DFT results

According to evGW0@r²SCAN, O5RbSr2Ta in Immm (at the lattice parameters of RbBa2TaO5) has a calculated smallest direct gap of 4.931 eV.